First-principles data

We ran DFT-r2SCAN on zeta-Cu10Sn3 (space group P6_3/m) and found that its rigidity modulus is 47 GPa and its elastic modulus (E) is 126 GPa.

When RbLiTe (space group P4/nmm) is calculated with DFT-r2SCAN, the rigidity modulus is 11 GPa and the elastic modulus (E) is 28 GPa.

When CsPrMnTe3 (space group Cmcm) is calculated with r²SCAN+rVV10, the rigidity modulus is 12 GPa and the elastic modulus (E) is 31 GPa.

We ran DFT-r2SCAN on Fe2AlGe (space group Fm-3m) and found that its rigidity modulus is 110 GPa and its elastic modulus (E) is 253 GPa.

We ran DFT-r2SCAN on Na2AgIn2 (space group R-3m) and found that its rigidity modulus is 15 GPa and its elastic modulus (E) is 39 GPa.

We ran DFT-r2SCAN on ScRuP (space group Pnma) and found that its rigidity modulus is 99 GPa and its elastic modulus (E) is 253 GPa.

We ran DFT-r2SCAN on BaBS3 (space group P1) and found that its rigidity modulus is 12 GPa and its elastic modulus (E) is 32 GPa.

We ran DFT-r2SCAN on Y2Pd4Ga3 (space group Cmce) and found that its rigidity modulus is 35 GPa and its elastic modulus (E) is 96 GPa.